DFT results

r2SCAN meta-GGA run on amorphous InGaZnO4 with a low mass density of 5.24 g cm⁻³, O atom (bonded to 1 Ga and 2 Zn; 3.25 Å from the defect) at interstitial H (charge +1; as a hydroxyl; nearest metals Ga at 2.4 Å, Zn at 2.5 Å, Ga at 2.7 Å, Ga at 3.4 Å and Zn at 3.5 Å) (remark: such values missed their lab check; a learned potential made the glass) finished: oxygen-17 quadrupolar coupling C_Q = 5.07 MHz, EFG asymmetry parameter η = 0.13